Calculated properties

Crystal; Space group; Case; experiment; Method; Remark; Result
monoclinic ordered Sn0.25Ge0.75Se; Pm; -; -; rev-vdW-DF2; -; volume per atom 24 Å³ per atom
ordered VSe1.5Te0.5; -; 2D sheet, in the unit cell of Mo2Se3Te; -; DFT (PBE); doubtful; CBM depth below vacuum 5.0 eV
trigonal AsAlN2; P3m1; -; -; DFT (PBEsol); -; volume per atom 14 Å³ per atom
hexagonal TaSSe; P-6m2; in the unit cell of MoSSe; -; PBE+D3(BJ); -; "avg. NN distance r_NN 2.504 angstrom; mean distance between the tantalum site and the 6 closest atoms 2.504 angstrom"
orthorhombic AgMnO2; Cmcm; -; -; MACE-MPA-0 (machine-learned potential); without LO-TO splitting; highest-frequency Γ mode without LO–TO splitting 572 1/cm
HfSiTe; -; sheet; -; optB88-vdW; doubtful; mean density of states in a window of roughly ±0.2 eV centred on E_F 0.296 states/eV per atom
rhombohedral Li7TaO6; R3; ε_[1-100] = -1.5%, uniaxial; -; DFT (PBE); -; hole conductivity effective mass (directional harmonic mean) 1.162 mₑ
orthorhombic Fe5Co3PtNi; Amm2; (001) biaxial strain, ε = -1%; -; DFT (PBE); -; calculated energy band gap 0.0 eV
hexagonal manganese diboride; P6/mmm; -; formation enthalpy = -94.14 kJ/mol (298 K); DFT (PBEsol); not the ground state; ΔH_f -0.3 eV atom⁻¹
rhombohedral Na2MoCl3Br3; R3m; -; -; DFT (PBE); -; ΔH_f -1.1 eV atom⁻¹
orthorhombic Pd5CoSi2Ge; Amm2; -; -; DFT (PBEsol); -; "lattice parameter a 3.580 angstrom; unit-cell parameter b 11.11 angstrom; c lattice constant 6.201 angstrom; ρ 9.690 g/cm^3; avg. NN distance r_NN 2.381 angstrom; distance from germanium to the closest atom in its first coordination shell 2.349 angstrom"
monoclinic Mg2GeSiO6; Cc; (010) plane strained biaxially by +2.4%, remaining dimensions unchanged; -; DFT (PBEsol); -; "avg. NN distance r_NN 1.766 angstrom; distance from magnesium to the closest atom in its first coordination shell 2.033 angstrom; maximum distance from Mg to its first-shell neighbors 2.564 angstrom"
hexagonal PbZnTe2; P-6m2; at 1 GPa; -; PBE+D3(BJ); -; "lattice parameter a 4.282 angstrom; c lattice constant 17.38 angstrom; ρ 6.351 g/cm^3; avg. NN distance r_NN 2.780 angstrom; distance from zinc to the closest atom in its first coordination shell 2.559 angstrom; maximum distance from Zn to its first-shell neighbors 2.559 angstrom"
zinc-blende boron phosphide; F-43m; (001) biaxial strain, ε = +2.4%; unstrained BP (zincblende, F-43m): electronic permittivity = 8.6; DFT (PBE); -; "lowest Γ-point phonon frequency excluding acoustic modes (imaginary reported as negative) 766.9 1/cm; orientationally averaged electronic relative permittivity ε_r,∞ 9.242"
rhombohedral K5CuSb2; R-3m; (0001) biaxial strain, ε = -2.4%; -; DFT (LDA); doubtful; hole conductivity effective mass (directional harmonic mean) 2.438 mₑ
tetragonal Ge2CO2; I-4m2; -; -; PBE+D3(BJ); -; electron band mass 0.28 mₑ